GGA-PBEsol run on LiBF4 in P-43m finished: ν_VRH = 0.330, polycrystalline longitudinal elastic wave velocity v_l = 4.987 km/s, polycrystalline transverse sound velocity = 2.515 km/s, Debye temperature from elastic constants = 391.4 K
GGA-PBEsol run on GaAlAs2 in P3m1 finished: C33 = 150.2 GPa, C44 = 32.26 GPa, ν_VRH = 0.262, empirically predicted hardness H_V = 6.043 GPa, polycrystalline longitudinal elastic wave velocity v_l = 5.261 km/s, polycrystalline transverse sound velocity = 2.987 km/s
r²SCAN run on ZrSiC2 in P3m1 (remark: without LO-TO splitting) finished: highest Γ-point phonon frequency = 860 1/cm
PBE+D3(BJ) run on 2H-SnS2 in P-3m1, under uniaxial strain of +2% in the [1-100] direction, other dimensions fixed finished: lowest optical-branch frequency at the BZ center (negative for an imaginary mode) = 189.8 1/cm